Calculations on Co3Si4O12 (C2/m) with r2SCAN+U yield an E_f of -2.4 eV per atom. Calculations on Na3AuSe2 (R-3c, no. 167) with r2SCAN+rVV10 yield an E_f of -1.0 eV per atom. Calculations on Li3Cu5Hf2S8 (P-42m, no. 111) with DFT-PBE yield an E_f of -0.9 eV per atom. Calculations on TiTaB6 (Cm, no. 8) with DFT-r2SCAN yield an E_f of -0.6 eV per atom.